Computed values

DFT (r2SCAN) predicts that Al2V3Ti2 in C2/m has a quadrupole coupling size (Al) of 3.62 MHz and a highest NQR line (Al) of 1.03 MHz.

DFT (r2SCAN) predicts that NiLa2Ge3 in Fmmm has a mean interband ε2 from 800 to 2500 nm of 22.

DFT (r2SCAN) predicts that InNi9Mn2 in P4/mmm has a bulk modulus of 181 GPa.

DFT (r2SCAN) gives MoCaSr2O6 in Fm-3m a shear modulus of 49.8 GPa, a Young's modulus of 132 GPa, a Poisson ratio of 0.33, a density of 4.82 g/cm³, a hydrostatic bulk modulus of 127 GPa and a universal anisotropy index of 2.2.

r²SCAN+U gives NpLiCs2I6 in R-3m a magnetisation of 0.10 T.

DFT (r2SCAN) gives V2SrO6 in C2/m a formation energy of -2.79 eV/atom.

r²SCAN+rVV10 predicts that C18H14N2O4 in P-1 has an elastic constant (C45) of -11.4 GPa, an elastic constant (C46) of 19.4 GPa and an elastic constant (C56) of -15.3 GPa.

DFT (r2SCAN) gives Ti6C4Sb in Cmcm a permittivity at 633 nm (ε1) of 6.3 and a permittivity at 633 nm (ε2) of 18.

DFT (r2SCAN) predicts that LiAcCu2As2 in P-3m1 has a states at Fermi level with spin-orbit coupling of 0.04 per eV per atom.

DFT (r2SCAN) gives Mn9Ta2Hf in R-3m a mean Bader charge (Hf) of 1.48 e, a mean Bader charge (Ta) of 0.65 e and a mean Bader charge (Mn) of -0.31 e.

DFT (r2SCAN) predicts that Fe2Mn3Si3 in P63/mcm has a bulk modulus of 161 GPa.

r²SCAN+SOC predicts that Cs2AgICl6 in I4/mmm has a valence spin splitting of 0.00 meV, a valence spin splitting coefficient α of 0.00 eV Å, a conduction spin splitting of 0.00 meV and a conduction spin splitting coefficient α of 0.00 eV Å.